{"compound": "m-HfO₂", "system": "strontium atom occupying a hafnium lattice site next to an oxygen vacancy, charge -1, spin 1/2, on the O site with 3 Hf at a mean 2.08 Å, about C1 symmetry, nucleus: Hf with 7 O at 2.03 to 2.25 Å, 3.52 Å from the atom with the most spin", "method": "DD-PBE0 on HSE06 geometries", "remark": "hardly checked against measurements for such a metal; the orbital term is left out, and may be large; the isotropic part lacks core polarization", "isotropic hyperfine coupling constant of ¹⁷⁷Hf [MHz]": 16.1, "¹⁷⁷Hf anisotropic hyperfine parameter b (A∥ = a + 2b) [MHz]": 0.66}